Crystal	Case	Theory	Remark	Largest change in carbon-oxygen bond length on adsorption [Å]	Largest change in carbon-hydrogen bond length on adsorption [Å]
RuCpEt(CO)2 adsorbed on bare β-Mo2N(001)	coverage 0.69 per nm², intact	r²SCAN+rVV10	partly dissociated, with a bond stretched by over 18%; the surface is metastable, as it has a lower form	0.177	0.072